Computed values

r2SCAN meta-GGA run on Mg8Hg4Ti8O11 (space group R-3m) (remark: the magnetic order is undecided) finished: net magnetic moment μ = 0.04 μB/atom
r²SCAN+rVV10 run on Hf2Be3Bi (space group R-3m) finished: net magnetic moment μ = 0.00 μB/atom
r2SCAN meta-GGA run on Ti5Re3OsPd (space group P4mm) finished: net magnetic moment μ = 0.00 μB/atom
r²SCAN+rVV10 run on NaSb2Te4 (space group R-3m) finished: net magnetic moment μ = 0.00 μB/atom
r2SCAN meta-GGA run on ordered Cs2Ba0.5Ca0.5H4 (space group P4/nmm) finished: net magnetic moment μ = 0.00 μB/atom
r2SCAN meta-GGA run on CsIr4Ga2Si2 (space group P4/mmm) finished: net magnetic moment μ = 0.00 μB/atom
HSE06+D3 run on LaBiO4 (space group P2/c) finished: net magnetic moment μ = 0.00 μB/atom
r²SCAN+D4 run on HAsO3 (space group P-1) finished: net magnetic moment μ = 0.00 μB/atom
r2SCAN meta-GGA run on CsPd6S2 (space group P-3) finished: net magnetic moment μ = 0.00 μB/atom
HSE06 hybrid DFT run on NaAgGeF6 (space group P321) finished: net magnetic moment μ = 0.00 μB/atom
r2SCAN meta-GGA run on ScAl2BO6 (space group Pnma) finished: net magnetic moment μ = 0.00 μB/atom
r2SCAN meta-GGA run on RaSiO3 (space group C2/c) finished: net magnetic moment μ = 0.00 μB/atom
r2SCAN meta-GGA run on Sr5Mg21Ge15 (space group P4/m) finished: net magnetic moment μ = 0.00 μB/atom
r²SCAN+rVV10 run on CsIr4GaAl2Ge (space group P4/nmm) finished: net magnetic moment μ = 0.00 μB/atom
r²SCAN+rVV10 run on ordered ZnSnSb1.5As0.5 (space group C2) finished: net magnetic moment μ = 0.00 μB/atom
r2SCAN meta-GGA run on Ba3PtO4 (space group Pmm2) finished: net magnetic moment μ = 0.00 μB/atom
r2SCAN meta-GGA run on LiTi2CO2 (space group P63/mmc) finished: net magnetic moment μ = 0.03 μB/atom
r2SCAN meta-GGA run on Ti3Mo4 (space group R-3m) finished: net magnetic moment μ = 0.00 μB/atom
vdW-DF3-opt2 run on PbSnSe2 (space group Amm2) finished: net magnetic moment μ = 0.00 μB/atom
r2SCAN meta-GGA run on Ca3Al7Si5 (space group P31m) finished: net magnetic moment μ = 0.00 μB/atom
r2SCAN meta-GGA run on HfV2C2 (space group R-3m) finished: net magnetic moment μ = 0.00 μB/atom
r2SCAN meta-GGA run on ferric oxide (space group Cmcm) finished: net magnetic moment μ = 0.00 μB/atom [lab value: Fe2O3 (phase not stated): saturation moment per atom 0.48 μB (saturation moment at 0 K, printed per Fe atom, ferromagnetic form)]
r²SCAN+rVV10 run on LiCrTe2 (space group R-3m) finished: net magnetic moment μ = 0.00 μB/atom
GGA-PBEsol run on Th2Ta2C3 (space group C2/m) finished: net magnetic moment μ = 0.00 μB/atom
r²SCAN+rVV10 run on K3AsTe3 (space group P213) finished: net magnetic moment μ = 0.00 μB/atom
HSE06 hybrid DFT run on ordered In0.5Al0.5Te (space group I4/mcm) finished: net magnetic moment μ = 0.00 μB/atom
HSE06 hybrid DFT run on B17N15 (space group R3m) finished: net magnetic moment μ = 0.00 μB/atom
r²SCAN+U run on ferric arsenate (space group Cmcm) finished: net magnetic moment μ = 0.00 μB/atom
r2SCAN meta-GGA run on samarium tantalate (space group C2/c) (remark: 4f moments left out) finished: net magnetic moment μ = 0.00 μB/atom
r2SCAN meta-GGA run on AgInSnSe2S2 (space group Imma) finished: net magnetic moment μ = 0.00 μB/atom
r²SCAN+U run on Y6WMo5O18 (space group P21) finished: net magnetic moment μ = 0.00 μB/atom
r²SCAN+rVV10 run on AgRhS2 (space group R-3m) finished: net magnetic moment μ = 0.00 μB/atom